First-principles data

Crystal	Symmetry	Case	Functional	Volume [Å³ per atom]
ordered MgSnSb0.5P0.5As	P1, no. 1	superlattice period 1 + 1	DFT-PBEsol	28.3